First-principles data

crystal & space group & system & method & remark & result \\
\hline
breakdown of Al(C2H5)3Cl already adsorbed on Al/Ir-terminated IrAl(110) into Al(C2H5)2Cl* and C2H5* & - & - & rev-vdW-DF2 & this method missed its lab check; a bond is so stretched that an adsorbate may be little more than its pieces; the barrier may be far too high, as the path may not begin at the reactant's lowest pose; the path may not begin at the reactant's pose; no saddle was found on the path & energy of the highest point on the proposed path relative to the adsorbed reactant 0.40 eV \\
InGaZnO4 & P2/m & vacancy of O next to a vacancy of Zn, with its cations ordered, on the O site with 2 Ga + 2 Zn neighbours at a mean 1.99 Å, net spin 0 μB at charge +2 and 1 μB at charge +1, in a metastable form at charge +2 & DFT-HSE06 & may be a broken-symmetry spin state; one charge is never the lowest (negative U); such values missed their lab check & effective mode energy in charge state +2, one-dimensional +2/+1 configuration coordinate 23 meV; relaxation energy in charge state +1, from the equilibrium geometry of charge state +2 1.13 eV; Huang–Rhys factor on the q = +1 potential energy surface, starting from the q = +2 structure 36; effective mode energy in charge state +1, one-dimensional +2/+1 configuration coordinate 27 meV; spectral width of the emission at T = 0 K (e⁻ capture, initial q = +2) 0.38 eV \\